formula & symmetry & system & theory & remark & net magnetic moment [μB/atom] \\
\hline
Cl$_{4}$FIn$_{2}$V & P4/mmm, no. 123 & - & PBEsol & - & 0.25 \\
CoRh(1 1 0) & I4$_{1}$/amd, no. 141 & 6.4 Å slab & HSE06 & - & 1.68 \\
AlCo$_{2}$Fe$_{2}$(0001) & R$\bar{3}$m, no. 166 & 4.1 Å slab & PBEsol & - & 1.56 \\
Br$_{6}$KRbRe & F$\bar{4}$3m, no. 216 & - & mTASK & not the ground state & 0.33 \\
Rh4Co & C2/m & (001) surface, 5.6 Å film & r²SCAN & - & 1.23 \\
AlCo$_{2}$Cu$_{2}$(0 0 1) & I4/mmm, no. 139 & 14.2 Å slab & LDA & - & 0.25 \\
Fe$_{3}$SiY$_{2}$(10$\bar{1}$0) & P6$_{3}$/mmc, no. 194 & 4.4 Å slab & PBEsol & - & 0.96 \\
GdTe2 & P4/nmm & (100) surface, 8.8 Å film & HSE06 & - & 2.33 \\
MnBiO4 & Cmmm & (010) surface, 10.1 Å film & r2SCAN+rVV10 & - & 0.44 \\
Ba$_{2}$Co$_{3}$O$_{5}$ & Immm, no. 71 & - & OFR2 & - & 0.67 \\
Ag$_{2}$AlMn$_{2}$S$_{6}$(1 1 0) & C2/m, no. 12 & 9.7 Å slab & PBEsol & - & 0.55 \\
Al$_{2}$Ga$_{2}$Mn$_{3}$ & - & (100)-oriented slab, slab thickness of about 8 Å, surface indexed in the ordered cell & r²SCAN & - & 1.32 \\
MnO$_{6}$PbTe(11$\bar{2}$0) & P312, no. 149 & 10.2 Å slab & r2SCAN+rVV10 & not the ground state & 0.33 \\
MnFeCoNi & P3m1 & (11-20) surface, 3.7 Å film & HSE06 & - & 2.51 \\
alpha-Sr2VO4 & I4/mmm & - & PBEsol & doubtful: differences from other cells or methods may come from unequal k-meshes, smearings or other settings & 0.11 \\
SnZr$_{8}$ & - & (110)-oriented slab, approximately 14 Å thick, {100} in cubic notation, with titanium replacing the outermost zirconium & HSE06 & - & 0.67 \\
CrPd4 & I4/m & - & r²SCAN & not the ground state & 0.71 \\
Hf$_{2}$Se$_{10}$VZr$_{2}$ & C2/m, no. 12 & - & SOGGA & - & 0.08 \\
CoFe$_{2}$ & P$\bar{3}$m1, no. 164 & - & PBEsol & - & 2.28 \\
In$_{5}$Sc$_{4}$Ti & P4/mmm, no. 123 & - & HSE06 & - & 0.34 \\
BCoCr(1 1 0) & Fmmm, no. 69 & 5.3 Å slab & r²SCAN & doubtful & 0.72 \\
Ga$_{4}$Mn$_{3}$ & R$\bar{3}$m, no. 166 & - & HISS & - & 1.58 \\
AgNiO$_{2}$ & - & (100)-oriented slab, slab thickness of about 10 Å, surface indexed in the ordered cell & r²SCAN & - & 0.25 \\
AsCo$_{2}$LaN & Cmcm, no. 63 & - & r²SCAN & - & 0.62 \\